trigonal Ni2Cu7 (10-10) [No. 162], film thickness 3.7 Å by HSE (remark: doubtful: it includes the strain energy of another functional's geometry) => surface energy 1.41 J/m²
rhombohedral Hf4C3 (10-11) [No. 166], film thickness 5.6 Å by GGA-PBEsol => surface energy 3.38 J/m²